{"compound": "ZrCuInBi", "space_group": "P4/nmm", "system": "(100) slab, 4.2 Å thick layer", "method": "PW91", "density of states within about 0.2 eV of the Fermi level [states/eV per atom]": 0.537}
{"compound": "KFe2As2", "space_group": "I4/mmm", "system": "(101) slab, 7.2 Å thick layer", "method": "DFT-PBE", "density of states within about 0.2 eV of the Fermi level [states/eV per atom]": 0.728, "spin polarisation near the Fermi level [%]": -49.60, "largest spin moment on one atom [μB]": 2.266}
{"compound": "Re2N", "space_group": "P63/mmc", "system": "(10-10) slab, 4.9 Å thick layer", "method": "DFT-PBEsol", "density of states within about 0.2 eV of the Fermi level [states/eV per atom]": 0.561}
{"compound": "NbW2Si6", "space_group": "Fmmm", "system": "(001) surface, 13.7 Å film", "method": "DFT-PBEsol", "density of states within about 0.2 eV of the Fermi level [states/eV per atom]": 0.488}
{"compound": "FeCo3B2", "space_group": "Fmm2", "system": "(110) slab, 3.6 Å thick layer", "method": "DFT-r2SCAN", "density of states within about 0.2 eV of the Fermi level [states/eV per atom]": 0.412, "spin polarisation near the Fermi level [%]": -6.33, "largest spin moment on one atom [μB]": 2.892}
{"compound": "Pt2Mo-type VNi2", "method": "DFT-PBE", "density of states within about 0.2 eV of the Fermi level [states/eV per atom]": 0.895, "mean Fermi velocity [10⁵ m/s]": 3.346}
{"compound": "Zr2Au", "space_group": "I4/mmm", "method": "r2SCAN+rVV10", "remark": "doubtful", "density of states within about 0.2 eV of the Fermi level [states/eV per atom]": 0.440}
{"compound": "LaCu2", "space_group": "P6/mmm", "system": "(11-20) slab, 4.3 Å thick layer", "method": "DFT-PBEsol", "density of states within about 0.2 eV of the Fermi level [states/eV per atom]": 1.065}